DFT results

hexagonal lithium indium oxide (space group P-6m2) by DFT-PBEsol => electron effective mass 0.17 m₀
SnPtS4 (space group P3m1), -2.4% uniaxial strain along [11-20], other dimensions held by HSE06@PBE => calculated electronic band gap 1.38 eV
orthorhombic ordered Hf₀.₅Zr₀.₅SiO₄ (space group Pmm2), at 7.5 GPa by DFT-PBEsol => hole effective mass (harmonic mean over directions) 1.141 m₀
monoclinic ordered Sc₀.₈₇₅In₀.₁₂₅N (space group C2/m) by PET-OMAD-S (machine-learned potential) (remark: without LO-TO splitting) => ω_max(Γ) 624 cm^-1
trigonal BaMg₂P₂ (space group P-3m1) by DFT-PBE => mean atomic volume 25.4 Å³/atom
MnFeCo3Pt3 (space group P4mm) by PET-OMat-S (machine-learned potential) => elastic tensor component C44 120.8 GPa, isotropic Poisson ratio (VRH) 0.230, polycrystalline longitudinal sound velocity 4.180 km/s, vt (polycrystal) 2.476 km/s, elastic-constant Debye temperature TD 346.7 K
orthorhombic MgZn₂O₃ (space group Cmc2₁), Cmc21 configuration, 56% heteroatomic pairs by DFT-PBE => heat of formation -1.85 eV atom⁻¹
ScBi2FeO6 (space group R3), -1% biaxial strain in the (0001) plane by DFT-PBEsol (remark: not the ground state) => lattice strain perpendicular to the (0001) planes 0.889 %
rhombohedral ordered In₀.₅Al₀.₅Sb (space group R3m) by PET-OMat-S (machine-learned potential) (remark: without LO-TO splitting) => ω_max(Γ) 295 cm^-1
simple cubic antimony by DFT-PBEsol (remark: doubtful) => near-Fermi-level density of states (DOS, window half-width ≈ 0.2 eV) 0.479 states/eV per atom
epsilon-dititanium nitride (space group P4₂/mnm), -3% strain applied along the [100] axis by DFT-PBEsol => calculated electronic band gap 0.00 eV
hexagonal BaZrNi₁₀ (space group P6/mmm), +1% equibiaxial strain in (0001) by CHGNet 0.3.0 (machine-learned potential) => mean atomic volume 14.1 Å³/atom